formula; space group; theory; remark; E_f [eV atom⁻¹]
LaY7O8H8; P4mm; DFT-LDA; doubtful: it includes the strain energy of another functional's geometry; -2.55